DFT results

optB88-vdW gives ordered PtS1.5Te0.5 (space group P1, no. 1) a density of states within about 0.4 eV of the Fermi level of 0.211 states/eV per atom.
PBEsol predicts that ordered Sr0.5Ca1.5Zn (space group P4mm, no. 99) has a density of states within about 0.4 eV of the Fermi level of 0.826 states/eV per atom.
r2SCAN predicts that neutral V_Pt (site 3 of 3) in lanthanum platinum aluminum silicide (La2Pt4AlSi3) (space group C222, no. 21) (30-site supercell) has a density of states within about 0.4 eV of the Fermi level of 0.521 states/eV per atom.
HSE06 predicts that I_Se in In2GaTe2Se (space group C2, no. 5) (1 out of 5) has a density of states within about 0.4 eV of the Fermi level of 0.289 states/eV per atom.
HSEsol gives niobium vanadium boride (NbVB) (space group I4/mmm, no. 139) a density of states within about 0.4 eV of the Fermi level of 0.354 states/eV per atom.
r2SCAN-L predicts that Pb_Sn (site 2 of 3) in Ca-Ag-Zn-Sn compound Ca2AgZn3Sn4 (space group C222, no. 21) (1 out of 12) has a density of states within about 0.4 eV of the Fermi level of 0.252 states/eV per atom.
LDA predicts that neutral V_Ga (8-fold site) in Sr-Au-Ga compound SrAu6Ga4 (space group P-6m2, no. 187) (33-site supercell) has a density of states within about 0.4 eV of the Fermi level of 0.351 states/eV per atom.
PBEsol predicts that Zn_Pt (4-fold site) in platinum silicide (Pt2Si) (space group P31m, no. 157) (1 out of 18) has a density of states within about 0.4 eV of the Fermi level of 0.138 states/eV per atom.
optB86b-vdW gives neutral V_Si in XA-type Fe2CoSi (32-site supercell) a density of states within about 0.4 eV of the Fermi level of 0.725 states/eV per atom, a spin polarisation near the Fermi level of 1.42 %, a net spin moment of the cell of 38 μB and a largest spin moment on one atom of 2.601 μB.
TM gives N_B (next to 6 B) in boron carbide (B13C2) (7.69% N doping) a density of states within about 0.4 eV of the Fermi level of 0.066 states/eV per atom.
vdW-DF-cx gives the Rh-Co-Al compound RhCo3Al4 (space group P4/mmm, no. 123) a density of states within about 0.4 eV of the Fermi level of 0.456 states/eV per atom.
r2SCAN predicts that Zr2AgAl (space group P4/mmm) has a density of states within about 0.4 eV of the Fermi level of 0.744 states/eV per atom.
r2SCAN predicts that neutral V_O (next to 4 Sc) in yttrium scandium oxide (YSc2O4) (space group Cmcm, no. 63) (42-site supercell) has a density of states within about 0.4 eV of the Fermi level of 0.215 states/eV per atom.
r2SCAN predicts that Zr4TiIn5 (space group P4/mmm) has a density of states within about 0.4 eV of the Fermi level of 0.621 states/eV per atom.
r2SCAN gives SrAg4In8 (space group C2/m) a density of states within about 0.4 eV of the Fermi level of 0.311 states/eV per atom.
PBEsol gives Co_Ru in SrRu2GeP (space group I4mm, no. 107) (1 out of 10) a density of states within about 0.4 eV of the Fermi level of 0.426 states/eV per atom.
r2SCAN gives neutral V_Ti in TiSiGe (space group Fdd2, no. 43) (36-site supercell) a density of states within about 0.4 eV of the Fermi level of 0.402 states/eV per atom.
PBEsol predicts that a neutral Co vacancy in CoHfF6 (space group Fm-3m) (32-atom cell) has a density of states within about 0.4 eV of the Fermi level of 0.391 states/eV per atom, a spin polarisation near the Fermi level of -89.60 %, a net spin moment of the cell of 11 μB and a largest spin moment on one atom of 2.972 μB.
PBEsol gives Fe_Al (site 4 of 4) in Ta-Nb-Al compound Ta2NbAl9 (space group I4/mmm, no. 139) (1 out of 36) a density of states within about 0.4 eV of the Fermi level of 0.259 states/eV per atom, a spin polarisation near the Fermi level of -14.81 %, a net spin moment of the cell of 3.459 μB and a largest spin moment on one atom of 2.744 μB.
HSE06+D3(BJ) gives neutral H_i in tantalum molybdenum vanadium sulfide (Ta2MoVS8) (space group Pmm2, no. 25) (24-site supercell) a density of states within about 0.4 eV of the Fermi level of 0.208 states/eV per atom, a spin polarisation near the Fermi level of -26.07 %, a net spin moment of the cell of 3.619 μB and a largest spin moment on one atom of 1.212 μB.
r2SCAN predicts that neutral V_Pt (site 2 of 5) in Pt5S4Se5Te (space group P3m1, no. 156) (45-site supercell) has a density of states within about 0.4 eV of the Fermi level of 0.283 states/eV per atom.
PBEsol predicts that a neutral Ag vacancy in Ba4AgZn3 (space group Pmm2) (32-atom cell) (remark: doubtful: it relaxed to a cell whose proportions differ from the given one's by over 8%) has a density of states within about 0.4 eV of the Fermi level of 0.980 states/eV per atom.
r2SCAN gives neutral V_Al (12-fold site) in Sc-Co-Al compound ScCoAl5 (space group P4/mmm, no. 123) (28-site supercell) a density of states within about 0.4 eV of the Fermi level of 0.357 states/eV per atom.
PBEsol predicts that the Y-Rh-Ag-In compound Y3Rh2AgIn3 (space group P31m, no. 157) has a density of states within about 0.4 eV of the Fermi level of 0.614 states/eV per atom.
r2SCAN predicts that a neutral Si-on-C antisite in SnSi4CGe4 (space group I-4m2) (50-atom cell) has a density of states within about 0.4 eV of the Fermi level of 0.122 states/eV per atom.
LDA predicts that strontium indium oxide (Sr7In3O2) (space group P2/m, no. 10) has a density of states within about 0.4 eV of the Fermi level of 0.498 states/eV per atom.
r2SCAN predicts that neutral Zn_Sb (site 2 of 3) in yttrium zinc antimonide (Y2ZnSb4) (space group P-4m2, no. 115) (28-site supercell) has a density of states within about 0.4 eV of the Fermi level of 0.290 states/eV per atom.
HISS gives Be_Ge in hafnium germanide (Hf2Ge) (space group I4/mcm, no. 140) (25% Be doping) a density of states within about 0.4 eV of the Fermi level of 0.545 states/eV per atom.
r2SCAN gives strontium nickel phosphide (SrNi6P2) (space group P4/mmm, no. 123) a density of states within about 0.4 eV of the Fermi level of 0.974 states/eV per atom, a spin polarisation near the Fermi level of -28.59 % and a largest spin moment on one atom of 0.782 μB.
rVV10 predicts that Na_Ta in tantalum sulfide (TaS2) (space group R-3m, no. 166) (1 out of 8) has a density of states within about 0.4 eV of the Fermi level of 0.416 states/eV per atom.
r2SCAN predicts that Ni_Pd in Pd-Ag-Sn compound Pd2AgSn (space group Fm-3m, no. 225) (25% Ni doping) has a density of states within about 0.4 eV of the Fermi level of 0.437 states/eV per atom.
SOGGA predicts that CrB-type NiB has a density of states within about 0.4 eV of the Fermi level of 0.303 states/eV per atom.